Computed values

| crystal | case | theory | remark | lower limit of log10 of the uptake-rate ratio Ru(0001)/SiOCH at 250 °C | lower limit of log10 of the uptake-rate ratio Ru(0001)/SiOCH at 350 °C | upper bound for the uptake rate on Ru(0001) relative to that on SiOCH, as log10, at 250 °C | upper bound for the uptake rate on Ru(0001) relative to that on SiOCH, as log10, at 350 °C |
|---|---|---|---|---|---|---|---|
| bare Ru(0001) versus methylated amorphous SiO2 (a model of SiOCH), with 2.8 Si-CH3 and 1.4 OH per nm² | initial uptake of tricarbonyl(trimethylenemethane)ruthenium after the inhibitor acetic acid (100 Pa; a layer with a one-molecule gap in each cell wherever it stays, which leaves SiOCH with none), precursor at 10 Pa | transition-state theory on optB88-vdW//r²SCAN+rVV10 (no better than guessing on published processes) | r2SCAN+rVV10 missed its lab check on sticking probabilities; first steps on ideal surfaces, not a film's selectivity; one patch of a glass that a learned potential made; the limits are for a further step that takes 1 s or no time; the slab may have a lower form; this approach missed its lab check on selectivity; uptake on Ru(0001) is rough; uptake on SiOCH may be too low | -14.0 | -11.9 | -12.4 | -8.4 |